{"compound": "O-precovered Ru(0001) (0.25 ML, hcp sites, 2×2)", "system": "C atom (in C14H17Ru; bonded to 2 H and C, and to 2 Ru of the surface) of the adsorbed product of the step Ru(EtCp)2 → C14H17Ru* + H* (Ru(EtCp)2 dissociates at a C-H bond of an ethyl's CH3), at a coverage of 0.99/nm²", "method": "r²SCAN+rVV10", "remark": "the product may have lower forms", "shortest bond length C-H [Å]": 1.10, "longest bond length C-H [Å]": 1.11, "bond length C-C [Å]": 1.54, "shortest bond length C-Ru (to the surface) [Å]": 2.18, "longest bond length C-Ru (to the surface) [Å]": 2.53, "height above the adsorbate-free surface's top heavy atom [Å]": 0.9}
{"compound": "hydroxylated α-Al2O3(0001) (15.3 bridging OH/nm²)", "system": "C atom (in C4H10AlO; bonded to 3 H and Al) of the adsorbed product of the step O-H* + AlMe2(OiPr) → O-AlMe(OiPr)* + CH4, at a coverage of 0.73/nm²", "method": "r²SCAN+rVV10", "remark": "the product may have lower forms", "shortest bond length C-H [Å]": 1.09, "longest bond length C-H [Å]": 1.10, "bond length C-Al [Å]": 1.97, "height above the adsorbate-free surface's top heavy atom [Å]": 2.8}